Simulation summary

- InGaZnO4 (P2/m, #10), aluminum–fluorine defect pair (Al_Ga–F_O), Ga and Zn ordered in rows, charge +1, on the O site with 1 Ga at 1.94 Å and 3 In at 2.21 to 2.23 Å, atom: O with 1 Al at 1.79 Å, 1 Ga at 1.91 Å and 1 Zn at 2.01 Å, 1.8 Å from the defect: r2SCAN ΔSCF (remark: such values missed their lab check) core-level O 1s binding-energy shift (relative to the same site in the perfect crystal) 0.35 eV, core-level O 1s binding-energy shift (relative to the mean over O's sites in the perfect crystal) 0.62 eV, initial-state part of the O 1s shift (relative to the same site in the perfect crystal) 0.10 eV, final-state (screening) part of the O 1s shift (relative to the same site in the perfect crystal) 0.25 eV